Simulation summary

With PBEsol, we obtain for Ruddlesden-Popper strontium orthotitanate (I4/mmm, No. 139) a highest Γ-point phonon frequency of the simulation cell of 814.0 cm⁻¹.
With r2SCAN, we obtain for Mg₄CdZnO₆ (Pm, No. 6) a highest Γ-point phonon frequency of the simulation cell of 691.7 cm⁻¹ and a ΔE_mix vs. P4̄m2 Mg₅ZnO₆ and P4̄m2 Cd₅ZnO₆ of 12.08 meV atom⁻¹.
With HSE06, we obtain for PbSnF₄ (lead tetrafluorostannate) (Amm2, No. 38) (remark: doubtful: it relaxed to a cell whose proportions differ from the given one's by over 8%) a highest Γ-point phonon frequency of the simulation cell of 365.5 cm⁻¹.
Calculations on KNa2Au3Sb2 (R-3m) with LDA yield a highest Γ-point phonon frequency of the simulation cell of 223.6 cm⁻¹.
With r2SCAN, we obtain for Fr₃At₂IBr₃Cl₃ (Cm, No. 8) a highest Γ-point phonon frequency of the simulation cell of 234.0 cm⁻¹ and a ΔE_mix vs. R3m FrIBrCl and R3m FrAtBrCl of 0.072 meV atom⁻¹.
With PET-OMAD-S (machine-learned potential), we obtain for TiTaSi (I4/mmm, No. 139) a highest Γ-point phonon frequency of the simulation cell of 379.2 cm⁻¹.
With HISS, we obtain for ordered YAl₀.₂₅Ga₀.₇₅O₃ (P1̄, No. 2) a highest Γ-point phonon frequency of the simulation cell of 731.7 cm⁻¹ and a ΔE_mix vs. Pnma YGaO₃ and Pnma YAlO₃ of 3.844 meV atom⁻¹.
With rev-vdW-DF2, we obtain for ordered SnPbS₀.₅SeTe₀.₅ (Pmm2, No. 25) a highest Γ-point phonon frequency of the simulation cell of 182.6 cm⁻¹.
Calculations on Na₂LiVS₂Se₂ (P2, No. 3) with r²SCAN+D3(BJ)-ATM yield a highest Γ-point phonon frequency of the simulation cell of 508.5 cm⁻¹ and a ΔE_mix vs. Cmm2 Li₃VS₂Se₂ and Cmm2 Na₃VS₂Se₂ of -3.594 meV atom⁻¹.
Calculations on Rh₅Cd (P4/mmm, No. 123) with PET-OMat-S (machine-learned potential) yield a highest Γ-point phonon frequency of the simulation cell of 218.3 cm⁻¹.
With PBEsol, we obtain for Be₃ZnTe₄ (P4̄3m, No. 215) a highest Γ-point phonon frequency of the simulation cell of 503.6 cm⁻¹ and a ΔE_mix vs. F4̄3m ZnTe and F4̄3m BeTe of 15.74 meV atom⁻¹.
With PBEsol, we obtain for SrO₂ (strontium peroxide) (I4/mmm, No. 139) a highest Γ-point phonon frequency of the simulation cell of 934.9 cm⁻¹.
Calculations on Rh4As4SeS3 (R3) with HSE06 yield a highest Γ-point phonon frequency of the simulation cell of 390.3 cm⁻¹ and a ΔE_mix vs. P213 RhAsS and P213 RhAsSe of 9.717 meV atom⁻¹.
Calculations on ScPt₂Pd (P4/mmm, No. 123) with PET-OMat-S (machine-learned potential) yield a highest Γ-point phonon frequency of the simulation cell of 223.9 cm⁻¹.
Calculations on Nb₂S₅ (P2₁/m, No. 11) with rVV10 yield a highest Γ-point phonon frequency of the simulation cell of 512.4 cm⁻¹.
Calculations on orthorhombic magnesium germanium nitride with r2SCAN yield a highest Γ-point phonon frequency of the simulation cell of 793.6 cm⁻¹.